First-principles data

clean Si(001)-(2×1) apart from the reaction site, reaction SnH2* → SnH* + H* (decomposition of an adsorbed fragment; the group's H moves to a surface Si atom that is two bonds from its site) bridging the two atoms of one dimer (Si and Si), cell cross-section 2.36 nm² parallel to the surface by transition-state theory on HSE06-D3(BJ)//r²SCAN+rVV10 (remark: r2SCAN+rVV10 missed its lab check on barriers; the path was followed in a higher electronic state) -> common logarithm of the reaction rate constant over the barrier (s⁻¹) at T = 400 °C 8.5, common logarithm of the reaction rate constant over the barrier (s⁻¹) at T = 600 °C 9.5, common logarithm of the reaction rate constant over the barrier (s⁻¹) at T = 800 °C 10.1, common logarithm of the reaction rate constant over the barrier (s⁻¹) at T = 1000 °C 10.5